First-principles data

Q: What does HSE06-D3(BJ)//r²SCAN+rVV10 give for the reaction [C5H7O2]* + HfCpCl3 → Cl* + [C5H7O2]Hf(C5H5)Cl2* (HfCpCl3 = trichloro(cyclopentadienyl)hafnium) at a full inhibitor layer of acetylacetone (enol) (bound by Hacac + OH* → C5H7O2* + H2O; 3.3 per nm²) on OH-terminated amorphous HfO2 (6.7 OH nm⁻²) (slab cell with a surface area of 1.19 nm²) (remark: not checked against measurements; in the adsorbed product the ligand only bridges to the surface; one patch of a glass that a learned potential made)?
A: The energy of the adsorbed products relative to the separated reactants is -0.33 eV.